Simulation summary

- non-crystalline In-Zn oxide of metal composition In:Zn = 1:1, In atom (bonded to 6 O at 2.08 to 2.41 Å), defect-free, quenched sample 4: LAK on r²SCAN geometries (remark: such values missed their lab check, which had only other elements; a learned potential made the glass) quadrupole coupling C_Q of ¹¹⁵In 243 MHz
- the aqueous cleavage of the Ge-Ge bond of GeH2F-GeH3 (a cluster model of germanium) by HF, 3 further explicit waters, etchant at 1 mol/L, associative path: r²SCAN-D4/SMD//B3LYP-D4 (remark: this method missed its lab check) Gibbs energy of the reactant complex relative to the separated reactants (25 °C) 24.1 kJ/mol, Gibbs energy of the intermediate relative to the separated reactants (adduct, 25 °C) 37.5 kJ/mol, Gibbs energy of the second transition state relative to the separated reactants (Ge-Ge breaks and H transfer, 25 °C) 129.3 kJ/mol, Gibbs energy of the product complex relative to the separated reactants (25 °C) 14.6 kJ/mol
- As–Pt pair (neutral atoms, isolated), lowest electronic state found, relative to the separate atoms: scalar-relativistic ωB97M-V (remark: not checked against measurements; lacks spin-orbit coupling, which matters here) interaction energy (1.8 Å apart) -0.152 eV, interaction energy (2 Å apart) -2.666 eV
- amorphous In-Ga oxide (In:Ga = 1:1), O atom (neighbours Ga at 1.88 Å (which has 4 O), In at 2.21 Å (6 O), In at 2.22 Å (6 O), In at 2.36 Å (6 O)), defect-free, quenched sample 3, 1 eV broadening, energy scale calibrated to ZnO's measured peak: r²SCAN with half a core hole (remark: not checked against measurements; a learned potential made the glass) peak cross-section of the O K-edge absorption (1st of 2 peaks) 1.46 Mb, peak cross-section of the O K-edge absorption (2nd of 2 peaks) 1.05 Mb
- beta-gallium oxide, Si_Ga–N_O, in its lowest form at each charge: DFT-r2SCAN (remark: the pair may not be bound; the supercell may bias an open shell's anisotropy; not checked against measurements) slope of the formation energy with tensile biaxial strain in the (001) plane (charge +1, Fermi level at the valence band top) 1 meV/%, slope of the formation energy with tensile strain under uniaxial stress along [100] (charge +1, Fermi level at the valence band top) -4 meV/%
- bixbyite In2O3 (Ia-3), N on O's site next to interstitial H, charge +1, spin 1/2, about C1 symmetry, nucleus: In with 4 O at 2.07 to 2.23 Å and 1 N at 2.15 Å, 2.15 Å from the atom with the most spin: PBEsol on HSE06 geometries (remark: this charge is never the stable one; the isotropic part lacks core polarization) isotropic ¹¹⁵In hyperfine coupling a -192 MHz, axial ¹¹⁵In hyperfine coupling b (A∥ = a + 2b) -2.62 MHz
- otherwise H-covered 4H-SiC(000-1) with bilayer steps, reaction Al(CH3)3(g) → Al(CH3)2* + CH3* (dissociative adsorption) at two neighbouring atoms of a step's edge (bare Si and bare Si), 2.62 nm² cell: rev-vdW-DF2//r²SCAN+rVV10 (remark: not checked against measurements; a structure isn't fully relaxed; its electronic state is in doubt) adsorption energy before reaction (negative if bound) -1.57 eV, reaction energy (from the separated reactants to the product) -2.92 eV
- hexagonal zinc sulfide (ZnS) (No. 186), glide on (0001) with slip vector 1/3[1-100], in the glide set: LDA on r²SCAN geometries (remark: not checked against measurements) unstable stacking fault energy (relaxed only along the normal) 876 mJ/m², fault energy after the whole slip (relaxed only along the normal) -18.4 mJ/m²
- β-silicon nitride, Sb_N defect, on the N site with 3 Si neighbours at a mean 1.74 Å, net spin 1 μB at charge +3 and 0 μB at charge +2, in a metastable form at charge +2: DFT-HSE06 (remark: it has rearranged away from the named sites; such values missed their lab check) emission width at 0 K (electron capture at charge +3) 0.52 eV
- InF3 (01-12), reaction In* + 3 F* + 3 SiBr4(g) → In vacancy + InBr3(g) + 3 SiFBr3(g) at a top In atom (originally bonded to 6 F), 1.17 nm² cell: RPBE//r²SCAN+rVV10 (remark: r2SCAN+rVV10 missed its lab check on which materials etch) overall reaction energy per atom removed -0.35 eV
- otherwise H-terminated Ge(001)-(2×1), reaction Ge2H6(g) → GeH3* + GeH3* (dissociative adsorption) at the two atoms of one dimer (bare Ge and bare Ge), 2.56 nm² cell: transition-state theory on RPBE//r²SCAN+rVV10 (remark: r2SCAN+rVV10 missed its lab check on barriers) log10 of the rate of crossing the barrier in s⁻¹ (from the gas at 1 Torr, per free site, 300 °C) -7.0, log10 of the rate of crossing the barrier in s⁻¹ (from the gas at 1 Torr, per free site, 400 °C) -5.7, log10 of the rate of crossing the barrier in s⁻¹ (from the gas at 1 Torr, per free site, 500 °C) -4.7
- reaction Ni(Me-amd)2(g) → Ni(s) + 2 CH3NCCH2(g) + 2 HCN(g) + 3 H2(g), Me-amd: N,N'-dimethylacetamidinate: CCSD(T) with measured sublimation enthalpies reaction enthalpy at 298 K 5.43 eV
- Cl on S's site in free-standing monolayer WS2 (2H) under 2% biaxial compression: rev-vdW-DF2 most stable charge with Fermi level in mid gap 1 e
- the reaction SiHOC(CH3)(CHC(CH3)(O))* → SiOC(CH3)(CHC(CH3)(O))* + H* on Mo(321): r²SCAN+rVV10//rev-vdW-DF2 (remark: the same calculation in rev-vdW-DF2 missed its lab check) activation barrier from the adsorbed reactant 0.04 eV
- adsorbate-free Ru(0001), C atom (in C4H10NSi; bonded to 2 H and C, and to 2 Ru of the surface) of reacted SiH3(NEt2) (split into C4H10NSi (on Ru) and 3 × H (on Ru)), coverage 0.99 per nm²: RPBE ΔSCF on r²SCAN+rVV10 geometries (remark: not checked against measurements; other products may be lower) core-level C 1s binding-energy shift (relative to C bonded to 3 H and C in gaseous SiH3(NEt2), after adding the adsorbate-free surface's work function) -1.53 eV
- amorphous InGaZnO4, Zn atom (with a share of the trapped electrons; neighbours O at 1.97, 1.98 and 2.09 Å; nearest metal In at 2.58 Å; 1.84 Å from the defect) at an O vacancy (charge 0; the missing O was bonded to 2 In and 2 Zn; nearest metals In at 1.7 Å, Zn at 1.8 Å, In at 2.4 Å, Ga at 3.0 Å and Zn at 3.5 Å): DFT-r2SCAN (remark: a learned potential made the glass; includes a lasting rearrangement of the glass) gain of s electrons in the atom's sphere (relative to the same atom without the defect) 0.06